1. nonpolar orthorhombic Pbcn polymorph of HfO$_2$ at an Ba cation fraction of 9.38% and a compensating O-vacancy site fraction of 4.69%, stress-free, one quasi-random Hf29Ba3O61 cell: r2SCAN+rVV10 effective coordination number of Ba 6.9, mean bond length of Ba 2.618 Å, effective coordination number of Hf 5.8, mean bond length of Hf 2.094 Å, effective coordination number of O 2.9, mean bond length of O 2.100 Å
2. (101) surface of α-cristobalite SiO$_2$ with 4.9 Q³ silanols/nm², band of the antisymmetric C-H stretch of CH3 bonded to In (4 modes per cell) at the reacting site after the step O-H* + InMe3 → O-InMe2* + CH4, 1.6 nm² cell: r2SCAN+rVV10 (remark: such values missed their lab check in r2SCAN+rVV10; the product may have lower forms) harmonic wavenumber (intensity-weighted mean) 3130 cm-1, anharmonic wavenumber (Morse estimate) 3003 cm-1, harmonic wavenumber with D in place of H 2317 cm-1